HSE run on NaCrSe2 [R-3m] finished: theoretical Eg (direct) = 2.07 eV
r²SCAN run on AgBiSbAs5P8 [Pnma] finished: theoretical Eg (direct) = 1.44 eV
GGA-PBEsol run on TaIrZn [No. 63] finished: mean atomic volume = 15 Å³ per atom
r²SCAN run on CeNi₄Si [No. 65] finished: theoretical energy band gap = 0.0 eV
HSE run on KBe₂F₅ [No. 150] finished: theoretical Eg (direct) = 9.70 eV
GGA-PBEsol run on Ca2TiO4 [Pbca] finished: mean atomic volume = 12 Å³ per atom
GGA-PBEsol run on SrBe₃P₃ [No. 223] finished: mean atomic volume = 16 Å³ per atom
r²SCAN run on B2 TbTl (remark: 4f levels left out) finished: theoretical energy band gap = 0.0 eV
r2SCAN, averaged at 300 K run on TeO₂ [No. 14] finished: avg. mh* = 1.24 m₀
r2SCAN+rVV10 run on BaSnS2 [R-3m] finished: magnetic moment = 0.0 μ_B/atom
r2SCAN+rVV10 run on LaTeCl [No. 129] (remark: without LO-TO splitting) finished: maximum zone-center phonon frequency (no LO-TO splitting) = 241 cm⁻¹
r²SCAN run on Mg₃Pd₂AuH₃ [No. 47] finished: mean atomic volume = 12 Å³ per atom
r²SCAN run on HfTc₄Ga [No. 65] finished: magnetic moment = 0.0 μ_B/atom
r2SCAN+rVV10 run on Ag₂ScInF₁₂ [No. 2] finished: formation enthalpy = -2.4 eV per atom
r2SCAN+rVV10 run on RbBrF₂ [No. 12] finished: mean atomic volume = 22 Å³ per atom
r2SCAN+rVV10 run on Cs4ZrTe3Se [R3c] finished: magnetic moment = 0.0 μ_B/atom
r2SCAN+rVV10 run on Hg2(CN)Cl [P4mm] finished: density = 5.64 g cm⁻³, energy relative to competing phases = 460 meV per atom, cohesive energy of the solid = 2.91 eV per atom
HSE run on SrHfAs2 [R-3m] finished: density = 7.01 g cm⁻³
r2SCAN, for the best-conducting or the mean polarisation run on ZrNi2Si2 [I4/mmm] (remark: above a zero of ε1 at 1.88 eV that is too damped to count) finished: lowest plasmon resonance energy (max-conductivity or avg. polarization) = 18.60 eV
r2SCAN+rVV10 run on RbSbB6O12 [P213] finished: magnetic moment = 0.0 μ_B/atom
HSE run on PbNb₂O₆ [No. 162] finished: magnetic moment = 0.0 μ_B/atom
r²SCAN run on La2MgZrO6 [P21/m] finished: magnetic moment = 0.0 μ_B/atom
r2SCAN+rVV10 run on Tl3SeI [R-3] finished: mh* along the heaviest direction = 1.76 m₀, VB1–VB2 splitting at the VBM = 0.53 eV, minimum energy separation to the next conduction band for states near the CBM = 1.06 eV, minimum splitting between the top two valence bands near the VBM = 0.42 eV, larger of the average electron and hole effective masses = 0.44 m₀
GGA-PBEsol run on TaRh [P4/mmm] finished: formation enthalpy = -0.5 eV per atom